DFT results

## MnIn2O4 [Fd-3m]
GGA-PBEsol results
magnetization M: 0.0 μB per atom

## Sr2ZnS3 [Pnma], +2.4% biaxial strain in the (001) plane
AM05 results
theoretical Eg (direct): 2.345 eV

## rock salt hafnium(IV) carbide, -3% uniaxial strain along [001]
r²SCAN results
remark: without LO-TO splitting
maximum zone-center phonon frequency (no LO-TO splitting): 516 cm^-1

## NbTaO5 [Pm, no. 6], +2.4% biaxial strain in the (001) plane, other dimensions held
GGA-PBEsol results
average nearest-neighbour interatomic distance: 1.955 Å
shortest bond length from Ta to its first coordination sphere: 1.947 Å
largest Ta–ligand distance in the first coordination shell: 2.152 Å

## ordered Mg0.25Cd0.25Zn0.5O [P3m1, no. 156], +2% biaxial strain in the (11-20) plane
GGA-PBEsol results
theoretical Eg (direct): 0.447 eV

## diniobium pentoxide [Cmmm, no. 65]
LAK results
theoretical Eg (direct): 2.735 eV
experiment: Nb2O5 (orthorhombic, Pbam): band gap 3.5 eV

## ordered RuGe0.5Si0.5 [P4/mmm, no. 123], +2% biaxial strain in the (110) plane
MACE-MPA-0 (machine-learned potential) results
cell volume per atom: 13 A^3/atom

## plumbous bromide [Cmce, no. 64]
HSE results
remark: doubtful: a label or description may not fit the structure that was computed
theoretical Eg (direct): 3.457 eV
experiment: PbBr2 (Pnma): band gap 4.23 eV (from exciton spectrum)

## ordered Sr0.5Ca0.5RuO3 [I-42m, no. 121], -1.5% biaxial strain in the (100) plane
MACE-MPA-0 (machine-learned potential) results
cell volume per atom: 12 A^3/atom

## VTiP2 [Imm2, no. 44], +1.6% biaxial strain in the (010) plane
r²SCAN results
cell volume per atom: 15 A^3/atom

## CuPt2Co5 [P3m1, no. 156], +1.5% biaxial strain in the (0001) plane
LDA results
magnetization M: 1.1 μB per atom

## CaCrO4 [I41/amd]
mBJ results
me*: 2.31 m_0

## GeSi11 [Pmm2, no. 25], +3% uniaxial strain along [010], other dimensions held
GGA-PBEsol results
remark: doubtful: the gap is so narrow that the bands may be inverted
me*: 0.29 m_0

## TaCr3CN3 [P3m1, no. 156]
r²SCAN results
remark: without LO-TO splitting
maximum zone-center phonon frequency (no LO-TO splitting): 745 cm^-1

## Ta2NbRu3 [P4/mmm], -3% biaxial strain in the (001) plane, other dimensions held
GGA-PBE results
average nearest-neighbour interatomic distance: 2.678 Å
shortest bond length from Nb to its first coordination sphere: 2.783 Å
largest Nb–ligand distance in the first coordination shell: 3.413 Å

## Pb4ZnSe5 [I-4m2, no. 119]
PET-OMAD-S (machine-learned potential) results
ΔHf: -0.3 eV atom⁻¹